First-principles data

V2AlN (space group P6_3/mmc) by HSEsol -> cell volume per atom 11.1 A^3/atom